Simulation summary

compound	space group	case	method	quadrupole coupling eQVzz/h of ²⁵Mg [MHz]	net spin on the atom (in its Voronoi cell) [electrons]
MgO	Fm-3m	vanadium (V, which isn't a vacancy) on Mg's site, charge +1, spin 1, about D4h symmetry, nucleus: Mg with 6 O at 2.08 to 2.13 Å, 3.0 Å from the atom with the most spin, mean of 8 alike	DD-PBE0 on HSE06 geometries	0.87	0.001